Simulation summary

crystal & symmetry & functional & result \\
\hline
Gd3Fe4CmO12 & Pm & r2SCAN+U & electron DOS effective mass 4.8 m_0; effective density of states at the conduction band edge at room temperature 2.6e+20 cm⁻³; CB1–CB2 separation within the CBM spin channel 0.01 eV; energy of the opposite-spin conduction band minimum above the CBM 0.01 eV; hole effective mass m_p* 6.3 m_0; density-of-states mass m_d* for holes 5.0 m_0 \\
Br2CeS2 & C2/m & r2SCAN+rVV10 & electron DOS effective mass 29 m_0; effective density of states at the conduction band edge at room temperature 4e+21 cm⁻³; energy of the next conduction band above the lowest one 0.07 eV; hole effective mass m_p* 5.6 m_0; hole effective mass parallel to the layers 9.8 m_0; density-of-states mass m_d* for holes 9.9 m_0 \\
Cl6NaPuRb2 & P21/c & r2SCAN+rVV10 & electron DOS effective mass 21 m_0; effective density of states at the conduction band edge at room temperature 2.4e+21 cm⁻³; CB1–CB2 separation within the CBM spin channel 0.00 eV; energy of the opposite-spin conduction band minimum above the CBM 1.64 eV; density-of-states mass m_d* for holes 25 m_0; effective DOS N_v (T = 300 K) 3.1e+21 cm⁻³ \\
I6RbTl2Tm & R3 & r2SCAN+rVV10 & electron DOS effective mass 5.3 m_0; effective density of states at the conduction band edge at room temperature 3e+20 cm⁻³; energy of the next conduction band above the lowest one 0.00 eV; hole effective mass m_p* 1.4 m_0; density-of-states mass m_d* for holes 1.4 m_0; effective DOS N_v (T = 300 K) 4.2e+19 cm⁻³ \\